Computed values

Na3Lu(CO3)3 (space group Ama2); r²SCAN; occupation n_5d per Lu atom: 1.2; centroid of the occupied Lu 5d PDOS (E$_{VBM}$ = 0): -3.89 eV; occupation n_4f per Lu atom: 14; centroid of the occupied Lu 4f PDOS (E$_{VBM}$ = 0): -2.35 eV; occupation n_2p per C atom: 1.4; centroid of the occupied C 2p PDOS (E$_{VBM}$ = 0): -5.87 eV
AgInMo2O8 (space group C2); r²SCAN; occupation n_4d per Ag atom: 9.8; normalized first moment of the occupied Ag 4d projected density of states about E$_{F}$: -2.24 eV; occupation n_5s per In atom: 0.5; normalized first moment of the occupied In 5s projected density of states about E$_{F}$: -7.57 eV; occupation n_5p per In atom: 0.7; normalized first moment of the occupied In 5p projected density of states about E$_{F}$: -6.17 eV
Sc8RuZn2 (space group C2/m); r²SCAN; occupation n_3d per Sc atom: 1.9; normalized first moment of the occupied Sc 3d projected density of states about E$_{F}$: -1.42 eV; occupation n_4d per Ru atom: 7.5; normalized first moment of the occupied Ru 4d projected density of states about E$_{F}$: -2.42 eV; occupation n_3d per Zn atom: 9.9; normalized first moment of the occupied Zn 3d projected density of states about E$_{F}$: -7.36 eV
SnIn$_{8}$La$_{2}$ (space group #123); r²SCAN; occupation n_5p per In atom: 1.8; normalized first moment of the occupied In 5p projected density of states about E$_{F}$: -2.72 eV; occupation n_5s per Sn atom: 1.5; normalized first moment of the occupied Sn 5s projected density of states about E$_{F}$: -6.68 eV; occupation n_5p per Sn atom: 2.4; normalized first moment of the occupied Sn 5p projected density of states about E$_{F}$: -3.13 eV
BiOs2O6 (space group C2/c); r²SCAN; occupation n_2p per O atom: 4.9; normalized first moment of the occupied O 2p projected density of states about E$_{F}$: -5.14 eV
MnLi$_{2}$GeO$_{4}$ (space group #31); r²SCAN+U; occupation n_2p per O atom: 5.2; centroid of the occupied O 2p PDOS (E$_{VBM}$ = 0): -3.00 eV
Y4Cu2AgAl (space group R-3m); r²SCAN; occupation n_4d per Y atom: 2.2; normalized first moment of the occupied Y 4d projected density of states about E$_{F}$: -1.94 eV; occupation n_3d per Cu atom: 9.7; normalized first moment of the occupied Cu 3d projected density of states about E$_{F}$: -2.99 eV; occupation n_4d per Ag atom: 9.7; normalized first moment of the occupied Ag 4d projected density of states about E$_{F}$: -5.52 eV
Ag$_{4}$KF$_{7}$ (space group #8); r²SCAN; occupation n_3p per K atom: 6.0; centroid of the occupied K 3p PDOS (E$_{VBM}$ = 0): -11.33 eV; occupation n_4d per Ag atom: 9.6; centroid of the occupied Ag 4d PDOS (E$_{VBM}$ = 0): -1.79 eV; occupation n_2p per F atom: 5.7; centroid of the occupied F 2p PDOS (E$_{VBM}$ = 0): -3.57 eV
Ba3RhIn2 (space group C2/c); r²SCAN; occupation n_5p per Ba atom: 6.0; normalized first moment of the occupied Ba 5p projected density of states about E$_{F}$: -14.28 eV; occupation n_4d per Rh atom: 8.8; normalized first moment of the occupied Rh 4d projected density of states about E$_{F}$: -2.08 eV; occupation n_5s per In atom: 1.4; normalized first moment of the occupied In 5s projected density of states about E$_{F}$: -5.52 eV
Pt$_{15}$Mn$_{4}$Nb (space group #123); r²SCAN; occupation n_4d per Nb atom: 4.1; normalized first moment of the occupied Nb 4d projected density of states about E$_{F}$: -3.93 eV; occupation n_3d per Mn atom: 5.5; normalized first moment of the occupied Mn 3d projected density of states about E$_{F}$: -2.88 eV; occupation n_5d per Pt atom: 9.0; normalized first moment of the occupied Pt 5d projected density of states about E$_{F}$: -3.55 eV
Y3Ni6Ga2 (space group Im-3m); r²SCAN; occupation n_4p per Ga atom: 2.5; normalized first moment of the occupied Ga 4p projected density of states about E$_{F}$: -3.25 eV
InPt$_{3}$Ba$_{3}$ (space group #12); r²SCAN; occupation n_5p per Ba atom: 6.0; normalized first moment of the occupied Ba 5p projected density of states about E$_{F}$: -13.86 eV; occupation n_5d per Pt atom: 9.4; normalized first moment of the occupied Pt 5d projected density of states about E$_{F}$: -2.78 eV; occupation n_5s per In atom: 1.5; normalized first moment of the occupied In 5s projected density of states about E$_{F}$: -5.51 eV